| crystal | case | functional | remark | binding energy to the surface (negative if bound) [eV] |
|---|---|---|---|---|
| Mo(NMe2)4 adsorbed on amorphous SiO2 with 2.1 OSiMe3 and 2.1 OH per nm² | adsorbed as the whole molecule, 0.69 per square nanometre | r²SCAN+rVV10 in VASP | not checked against measurements; one small patch, and a learned potential made the glass; the surface is metastable, as it has a lower form | -0.74 |
| SiF4/Si(111):CH3, with each top-layer Si bonded to a single CH3 | adsorbed as the whole molecule, 0.87 per square nanometre | RPBE-D3//r²SCAN+rVV10 | not checked against measurements | -0.17 |